Computed values

formula; space group; system; theory; remark; result
Ga5Al2As7; Imm2; -; GW (G0W0@PBEsol); -; "theoretical widest gap in the density of states around EF 1.671 eV; theoretical E_gap (HOMO-LUMO) 1.671 eV"
IrCo2Ga; F-43m; gold incorporated on the cobalt sublattice (Au(Co)) (next to 4 Co and 4 Ir), 1/16 substitution; DFT-r2SCAN; doubtful: it includes the strain energy of another functional's geometry; ΔE_sub 1.13 eV